Computed values

| Crystal | Symmetry | Functional | ΔH$_{f}$ [eV atom⁻¹] |
|---|---|---|---|
| CdHg2ZnTe4 | R3m | HSE06 | -0.42 |
| Ba$_{5}$AgZn$_{4}$ | P4/mmm | GAM | -0.02 |